## Ru2TiW in Cmcm, no. 63
HSE06 results
heat of formation: -0.4 eV atom⁻¹

## FrLi3S2 in P-3m1, no. 164
r²SCAN+SOC results
heat of formation: -1.2 eV atom⁻¹

## CuSr2Zn in R3m, no. 160
HSE06+D3(BJ) results
heat of formation: 0.0 eV atom⁻¹

## ordered Cd0.6Hg0.4Se0.2Te0.8 in I-4m2, no. 119
PET-OMat-S+D3(BJ) (machine-learned potential) results
heat of formation: -0.3 eV atom⁻¹

## Pd2Ta5 in I4/mmm, no. 139
LDA results
remark: doubtful: it includes the strain energy of another functional's geometry
heat of formation: -0.2 eV atom⁻¹

## VZnSe2 in P-4m2
MS-B86bl results
remark: doubtful: it includes the strain energy of another functional's geometry
heat of formation: -0.4 eV atom⁻¹

## Al4Ir2Ti in R-3m, no. 166
HSE06 results
heat of formation: -1.0 eV atom⁻¹

## Ge2La2Te in R-3m, no. 166
GAM results
heat of formation: -0.8 eV atom⁻¹

## ordered Cs0.5Na0.5AgSe in P-3m1, no. 164
HSE06 results
heat of formation: -0.8 eV atom⁻¹

## CsMnO4Rb2 in I-4, no. 82
r2SCAN results
heat of formation: -1.8 eV atom⁻¹

## Hf5ZrC2 in C2/m
r2SCAN results
heat of formation: -0.5 eV atom⁻¹

## La2Sn2Te in R-3m, no. 166
PET-OMat-S (machine-learned potential) results
heat of formation: -1.0 eV atom⁻¹

## ordered Al0.25Sc0.25In0.5N in Cm, no. 8
PBEsol results
heat of formation: -0.7 eV atom⁻¹

## Ba2PdPtH8 in C2/m
MACE-MPA-0 (machine-learned potential) results
heat of formation: -0.5 eV atom⁻¹

## ordered InP0.75Sb0.25 in R3m, no. 160
PBEsol results
heat of formation: -0.1 eV atom⁻¹

## PdSeTe in P3m1, no. 156
PET-MAD-S 1.6 (machine-learned potential) results
heat of formation: -0.3 eV atom⁻¹

## Mo3N2 in R-3c, no. 167
r2SCAN results
heat of formation: -0.3 eV atom⁻¹

## NSc3 in P63/mcm, no. 193
HSE06 results
remark: doubtful: it includes the strain energy of another functional's geometry
heat of formation: -0.9 eV atom⁻¹

## PdAuCoSn2 in P3m1
PET-OMat-S (machine-learned potential) results
heat of formation: -0.2 eV atom⁻¹

## AsHgSbSn in I212121, no. 24
PET-OMAD-S (machine-learned potential) results
heat of formation: 0.0 eV atom⁻¹

## ordered MgHf0.5Ti0.5O3 in R3, no. 146
r2SCAN results
heat of formation: -3.3 eV atom⁻¹

## CuInTiZn in F-43m, no. 216
r2SCAN results
heat of formation: -0.1 eV atom⁻¹

## CsNaC2 in Pmmn
PET-OMat-S (machine-learned potential) results
heat of formation: 0.2 eV atom⁻¹

## ordered Nb2In0.5Al0.5C in P-6m2, no. 187
MACE-MPA-0 (machine-learned potential) results
heat of formation: -0.5 eV atom⁻¹